Calculations on Ir(111) with an overlayer of platinum, held at +2% strain and 110 °C with RPBE energies in a Boltzmann average over cells with 0 to 3 CO yield a θ_CO of 0.25 ML.

Calculations on LuRe2SiC (Cmcm, orthorhombic) with DFT-r2SCAN yield a theoretical density of 12.86 g/cm^3, an energy relative to competing phases of 17 meV per atom, a cohesion energy of 6.82 eV/atom and a DOS(EF) of 0.41 per eV per atom.

Calculations on Rh6PbGe3Sb (P-6m2) with DFT-r2SCAN yield a theoretical density of 10.83 g/cm^3, a cohesion energy of 4.95 eV/atom and a DOS(EF) of 0.578 per eV per atom.

Calculations on gallium-doped Ge–30% Si alloy grown at 900 °C with a dopant concentration of 10^20.35 cm⁻³ with HSE (25% exact exchange in Si, 33% in Ge) defect energies with mass action yield a base-10 logarithm of the hole concentration per cm³ of 20.35.